Computed values

| compound | symmetry | system | theory | remark | specific surface energy [J/m2] |
|---|---|---|---|---|---|
| Ru | - | (10-11) slab, 10.2-Å-thick slab | DFT-LDA | doubtful: it includes the strain energy of another functional's geometry | 3.52 |
| monoclinic UCuO₄ | P2₁/c | (010) slab, 9.9-Å-thick slab | OFR2 | doubtful: it includes the strain energy of another functional's geometry | 0.98 |
| orthorhombic Au₂ZnAl₂ | Pmmn | (010) slab, 10.8-Å-thick slab | DFT (PBEsol) | - | 1.10 |
| orthorhombic Sc₆Zn₅Si | Cmmm | (010) slab, 14.0-Å-thick slab | r2SCAN meta-GGA | - | 1.48 |
| tetragonal ordered W₀.₄Mo₀.₆ | I4/mmm | (110) slab, 4.4-Å-thick slab | r2SCAN meta-GGA | - | 3.09 |
| monoclinic Cd₄ZnSeTe₄ | Cm | (010) slab, 6.7-Å-thick slab | PET-MAD-S 1.6 (machine-learned potential) | - | 0.33 |
| tetragonal FeRhNi₂ | I4/mmm | (100) slab, 7.1-Å-thick slab | HSE12s | doubtful: it includes the strain energy of another functional's geometry | 1.48 |
| triclinic ScPd₄Au₅ | P-1 | (001) slab, 12.1-Å-thick slab | N12 | doubtful: it includes the strain energy of another functional's geometry | 1.29 |